DFT results

Calculations on InGa4Al3Sb8 (R3m) (+2.4% biaxial strain in the (10-10) plane) with DFT-PBEsol yield an energy relative to the unstrained cell of 9.924 meV/atom and a mean in-plane stress, positive in tension of 2.213 GPa.
With r2SCAN+rVV10, we obtain for Al1 B1 N1 Sb1 (Cm) a mean distance from the Sb site to its first shell of neighbours of 2.237 Å.